Simulation summary

Q: What does RPBE-D3//r2SCAN+rVV10 give for BCl3 on non-crystalline SiO2 with 4.1 F per nm² (coverage 0.69 per nm², intact) (remark: not checked against measurements; one small patch, and a learned potential made the glass; the surface is metastable, as it has a lower form; at best metastable, as a reacted form is lower in r2SCAN+rVV10)?
A: The electronic adsorption energy ΔE_ads, exothermic negative is -0.39 eV.